Pb₂GeO₄ (lead orthogermanate) in #139 | r2SCAN | directional harmonic mean hole mass ⟨1/mh*⟩⁻¹: 0.838 m_e | median optical transition energy E_med: 6.426 eV
GaInAl₄P₄As₂ in #8, +4.5% uniaxial strain along [001], other dimensions held | r2SCAN | directional harmonic mean hole mass ⟨1/mh*⟩⁻¹: 0.263 m_e | total energy per atom referenced to zero strain: 19.88 meV per atom | axial stress under uniaxial loading (tensile positive): 6.266 GPa
AlAuGeSe₄ in #82 | PBEsol | directional harmonic mean hole mass ⟨1/mh*⟩⁻¹: 0.218 m_e | isotropic shear modulus μ (Hill approximation): 20.94 GPa | Young's modulus E in the Hill approximation: 53.51 GPa | stiffness matrix element C11: 56.69 GPa | stiffness matrix element C12: 29.28 GPa
CSe₂ (carbon diselenide) in #136, +2.25% shear strain between [110] and [001] | r²SCAN+D3(BJ) (remark: doubtful) | directional harmonic mean hole mass ⟨1/mh*⟩⁻¹: 1.190 m_e
CdBa₂N₂ in #139, -0.5% uniaxial strain along [110] | r2SCAN (remark: doubtful) | directional harmonic mean hole mass ⟨1/mh*⟩⁻¹: 0.715 m_e
C₂H₆Mg in #14 | r2SCAN | directional harmonic mean hole mass ⟨1/mh*⟩⁻¹: 2.514 m_e
scheelite-type lutetium orthovanadate | EV93 | directional harmonic mean hole mass ⟨1/mh*⟩⁻¹: 2.256 m_e
C₄H₁₁NO₂Te in #31 | rVV10 | directional harmonic mean hole mass ⟨1/mh*⟩⁻¹: 1.403 m_e | isotropic shear modulus μ (Hill approximation): 8.87 GPa | Young's modulus E in the Hill approximation: 21.58 GPa | Poisson's ratio (Hill): 0.216